Computed values

crystal; symmetry; system; method; remark; result
Al3YN4; Cm; P-for-Y substitution (P_Y), ordered compound, μ_i set to the pure elements; hybrid DFT (HSE06); "a hybrid suits this metal reservoir poorly; not checked against measurements"; "formation energy with Fermi level in mid gap 0.11 eV; most stable charge with Fermi level in mid gap 2 e; formation energy with Fermi level at valence band top (charge +2) -3.63 eV; formation energy with Fermi level at valence band top (charge 0) 3.39 eV"
IrSc2; Fd-3m; relaxed using the r2SCAN functional; DFT (PBEsol); -; product ρλ of resistivity and mean free path (constant mean free path) 30.0 ×10⁻¹⁶ Ω m²
4H-SiC (P63mc) doped with 3.8×10²⁰ cm⁻³ Sb (0.781% of the Si sublattice); -; periodically repeated neutral dopants, h site coordinated by 4 C, r2SCAN lattice constants of the pristine host, site symmetry 3m, no SOC; TASK on r2SCAN geometries; "not checked against measurements; another form is close in energy, and other methods may prefer it"; "band velocity relative to the undoped band's (corrected for the array's band folding, at the Fermi surface) 1.01; spectral weight kept by the unfolded band (at the Fermi surface) 91 %; share of the band on Sb (at the Fermi surface) 4.3 %; share of the band on the replaced atom before doping (at the Fermi surface) 0.6 %"
gas-phase reaction GeCl3(StBu) → GeCl3 + StBu; -; -; ωB97M(2)//PBE0-D3(BJ); not checked against measurements; bond dissociation enthalpy at 298 K 307.9 kJ/mol
a-InGaZnO (In:Ga:Zn = 2:2:1); -; "O atom (bonded to 1 Ga and 2 Zn; 3.37 Å from the defect) at interstitial H (charge -1; as H on metal; nearest metals Ga at 1.7 Å, Zn at 1.8 Å, Zn at 2.7 Å, Ga at 3.0 Å and Ga at 3.1 Å)"; DFT (r2SCAN); "not checked against measurements; a learned potential made the glass; usually not the lowest form at this charge; without the cell's charged background, about 0.2 eV higher per unit of positive charge; with the core hole its sign may differ"; "initial-state O 1s binding-energy shift (relative to its element's mean in the defect-free film) -0.47 eV; initial-state O 1s binding-energy shift (relative to the same atom without the defect) 0.00 eV"
SnNi3; Pmmn; upper face (101), I along [010], single grain, diffuse surfaces (p = 0), lattice parameters with a less than b; r2SCAN + a Boltzmann size-effect model; "not checked against measurements; its bulk resistivity comes from a calculation that missed its lab check"; "square-wire resistivity at 295 K (5 nm wide) 40.8 μΩ cm; square-wire resistivity at 295 K (10 nm wide) 25.0 μΩ cm; square-wire resistivity at 295 K (20 nm wide) 17.0 μΩ cm"
orthorhombic Hf0.5Zr0.5O2(100) on amorphous Al2O3; -; "Al atom (bonded to 1 H at 1.69 Å and 4 O at 1.84 to 1.92 Å; bonded to the added H; 3.6 Å into the amorphous Al2O3 from the interface) at interstitial H (charge -1; 2.3 Å into the amorphous Al2O3 from the interface) in a stack"; PBEsol ΔSCF on HSE06 geometries; "atoms' shifts narrowly missed their lab check; one small model of the interface; the alloy is an ordered stand-in; includes a wider rearrangement of the stack; atoms move off their sites; the frozen core made Al's shifts 12% off in test molecules"; "core-level Al 2p binding-energy shift (relative to the same atom without the defect) -0.49 eV; initial-state part of the Al 2p shift (relative to the same atom without the defect) -0.29 eV; final-state (screening) part of the Al 2p shift (relative to the same atom without the defect) -0.20 eV"
breaking of the Hf-O bond in a cluster model of HfO2, Hf(OH)3-OHf(OH)3, on reaction with HF2⁻ in the aqueous phase; -; 1 further explicit water, etchant at 1 mol/L, a path on which the metal first binds the new group; PBE0-D3(BJ)/SMD//B3LYP-D4; "this method missed its lab check; includes the metal's uptake of water; the metal may hold too few waters; with so few waters the separated reactants lie too high, so the etchant seems too reactive; forms with a further bridge, which can be much lower, were left out"; "Gibbs energy of the fourth transition state relative to the separated reactants (Hf-O breaks, 25 °C) -61.6 kJ/mol; Gibbs energy of the product complex relative to the separated reactants (25 °C) -76.4 kJ/mol"
freestanding (111)-oriented ZrO2 thin film 3 cation layers thick, cut from the ferroelectric orthorhombic Pca2_1 phase; -; P_s along c, 1 × (OH⁻ on the + face, H⁺ on the − face) adsorbed per cell of area 46 Å²; PBEsol on r2SCAN+rVV10 geometries; "not checked against measurements; sensitive to the arrangement of H"; vacuum level at the polarization's positive face minus that at its negative face 0.33 eV
a single Co adatom on bare GaN(10-10); -; -; transition-state theory on rev-vdW-DF2 with r2SCAN+rVV10's prefactor; "the same calculation in r2SCAN+rVV10 missed its lab check on barriers; assumes that the spin changes freely along the path; functionals disagree on its spin"; "rate per path of hopping in the second easiest direction (25 °C) 2.4e-11 s⁻¹; rate per path of hopping in the second easiest direction (100 °C) 1.2e-06 s⁻¹; rate per path of hopping in the second easiest direction (250 °C) 0.26 s⁻¹; rate per path of hopping in the second easiest direction (400 °C) 230 s⁻¹"
gas-phase ion-pair formation e⁻ + Al(allyl)3 → Al(allyl)2⁺ + allyl⁻ + e⁻; -; -; PBE0-D3(BJ)//ωB97X-D3(BJ); not checked against measurements; thermochemical threshold energy at 0 K 8.00 eV
a-Al2O3 with a surface OH coverage of 7.2 per nm²; -; "H2 adsorbed on a full inhibitor layer of trichloro(propyl)silane (bound by Si(nPr)Cl3 + H* → SiC3H7Cl2* + HCl; 2.7 per nm²), slab cell with a surface area of 1.11 nm²"; r2SCAN+rVV10; "one patch of a glass that a learned potential made; the slab has a lower form"; "shortest distance from the molecule's H to the surface's Al 3.15 Å; net Bader charge of the adsorbed molecule 0.00 e"